Crystal & Space group & Case & Functional & Remark & Result \\
\hline
O-deficient orthorhombic Pca2_1 HfO2 with uncompensated vacancies on 3.12% of the O sites & - & biaxially strained (-2%) (001) film, Hf32O62 cell, single-domain reversal with O anions crossing the cation planes, through the Pbcm structure & HSE06 on r²SCAN+rVV10 geometries & - & calculated band gap (at the transition state) 2.74 eV \\
indium phosphide (InP) & F-43m & ordered alloy with cadmium at a site fraction x = 1/8 on the indium sublattice, In7CdP8 (F-43m), uncharged cell, stretched in the [111] direction with all other strains free to relax & GGA-PBEsol & not checked against measurements; earlier instabilities weren't tested & ideal tensile strength (first maximum of the true stress) 12.6 GPa; engineering tensile strain at peak stress 17.5 %; solute-induced relative change in the host's ideal strength in tension 0.7 % \\
polar o-HfO2 co-doped on the cation sublattice with Si (3.12%) and Ti (3.12%) & - & fully relaxed, one Hf30SiTiO64 SQS, uniform switching through the tetragonal P4_2/nmc structure & LDA & not checked against measurements; the tetragonal structure is distorted & transition-state energy for polarization switching, relative to the initial polar state 53.6 meV per formula unit; E_reversed − E_initial (dopants fixed in place) 4.2 meV per formula unit; ½ΔP on switching, c-axis component 53.1 μC/cm² \\
an O vacancy with added 2 H near the interface of SiO2 on Si(001) (model 2) & - & 5.2 Å into the amorphous SiO2 from interface 1 & r²SCAN & one site in one model; not checked against measurements & reaction energy ΔE for passivation with a reservoir of H2 molecules (Fermi level in the middle of the silicon band gap, negative when exothermic) -1.38 eV \\
Ru/o-Hf0.5Zr0.5O2/Ru stack in short circuit ((111)-oriented Pca2_1 film, (0001)-oriented metal) & - & 6 cation planes thick, ordered alloy, hcp Ru strained to fit the film, abrupt single-domain model, polarization relative to cubic fluorite, Ta replacing the metal in the top electrode's first plane, P pointing away from the top interface & r²SCAN+rVV10 & the same calculation in HSE06 missed its lab check; an electrode reconstructed & electron barrier height for polarization directed away from the interface 1.27 eV; Schottky barrier for electrons ΦBn (P toward the contact) 2.03 eV; Φp (P pointing away from the interface) 3.31 eV; p-type SBH (polarization into the interface) 2.55 eV \\
reaction Cu(dmap)2* → Cu(CH3N(CH2)CH2CH(CH3)O)(dmap)* + H* on Al/Cu-terminated θ-CuAl2(101) & - & dmap: 1-dimethylamino-2-propoxide & RPBE//rev-vdW-DF2 & a bond is so stretched that an adsorbate may be little more than its pieces; it probably has a faster way to split & forward activation barrier from the adsorbed reactant 2.42 eV \\
rearranged fluorinated m-HfO2(-111) with surface F, after HF adsorption to a coverage of 6.1 nm⁻² & - & 1.31 nm^2 surface supercell & rev-vdW-DF2//r²SCAN+rVV10 & a rebuilt layer, which a real surface needn't reach & surface-modification-induced change in vacuum level relative to the electrostatic potential at the slab center -1.43 eV \\
uncovered (110) face of tantalum & - & surface Ta atom (bonded to 10 Ta, and to Br of the adsorbate; level with the adsorbate-free surface's top heavy atom; one of 3 alike) beside reacted HBr (split into Br (on Ta) and H (on Ta)), 0.81 nm⁻² coverage & PBEsol ΔSCF on r²SCAN+rVV10 geometries & other products may be lower & Ta 4f7/2 BE (vs. EF, one-point calibration to experiment) 22.02 eV; Ta 4f7/2 relative binding energy (substrate line set to zero) 0.45 eV \\